Simulation summary

At the PBEsol level, Y3RhGa3Si2 (yttrium rhodium gallium silicide) [#189] shows an elastic stiffness constant C33 of 200.1 GPa, an elastic stiffness constant C44 of 96.69 GPa, a Hill-averaged Poisson ratio of 0.223, a longitudinal acoustic velocity (polycrystalline average) of 5.637 km/s, a polycrystalline shear wave velocity of 3.366 km/s and a Θ_D (elastic) of 418.8 K. According to PBEsol, MgGeTeO6 [#149] has a calculated bandgap of 2.62 eV. According to rev-vdW-DF2, the Ta-Pt compound TaPt2 [#139] has a calculated bandgap of 0.00 eV. At the LDA level, stannite Cu2HgSiTe4 [I-42m] shows a cell volume per atom of 27.0 A^3/atom. According to SevenNet-l3i5 (machine-learned potential), the Zr-Ru-In compound Zr6RuIn2 [#189] has a bulk modulus of 93 GPa. According to optB86b-vdW, SnPbGe2Te6 [#149] (remark: doubtful: the cell and its end members may not have kept one structure) has a mixing energy relative to SnGeTe3 and PbGeTe3 in the P-31m structure of -3.982 meV per atom. At the G0W0+BSE level, NBrCl [#2] (+2.4% biaxial strain parallel to (100)) shows an E_b (lowest direct exciton) of 1.878 eV, an E_opt (first bright exciton) of 4.205 eV and a refractive index at λ = 589 nm from the Bethe–Salpeter equation of 1.914. According to LDA, CsMg4SbBi2 [#123] has a formation energy from the elements of -0.44 eV/atom. At the SevenNet-l3i5 (machine-learned potential) level, InGa2N2As [#156] shows a G_Hill of 32.90 GPa, a VRH Young's modulus of 88.08 GPa, an elastic stiffness constant C11 of 132.5 GPa, an elastic stiffness constant C12 of 63.09 GPa, an elastic stiffness constant C13 of 64.02 GPa and an elastic stiffness constant C33 of 179.7 GPa. According to HSE06, TiRu7 [Fm-3m] has a formation energy from the elements of -0.06 eV/atom. At the r²SCAN level, ScAlRh2 [Fm-3m] (remark: without LO-TO splitting) shows an ω_max(Γ) of 301 cm^-1. At the N12 level, MgZnTl2F6 (magnesium zinc thallium fluoride) [#225] (remark: doubtful: it includes the strain energy of another functional's geometry) shows a mixing energy relative to MgTlF3 and ZnTlF3 in the Pm-3m structure of 0.315 meV per atom. At the PBEsol level, Ca2InSbO6 [#12] (-1.6% biaxial strain parallel to (100)) shows a ΔE vs. the undeformed cell of 6.065 meV per atom and a mean in-plane stress σ_∥ (positive = tensile) of -4.870 GPa. According to AM05, Al4P2AsSb [I-4] has a cell volume per atom of 23.1 A^3/atom. At the PBEsol level, LaSbO4 [#15] (same cell size and shape as LaBiO4) (remark: without LO-TO splitting) shows an ω_max(Γ) of 643 cm^-1. According to MACE-MPA-0 (machine-learned potential), ScGaCO [#186] has an elastic stiffness constant C44 of 70.74 GPa, a Hill-averaged Poisson ratio of 0.281, a longitudinal acoustic velocity (polycrystalline average) of 7.551 km/s, a polycrystalline shear wave velocity of 4.167 km/s and a Θ_D (elastic) of 604.6 K.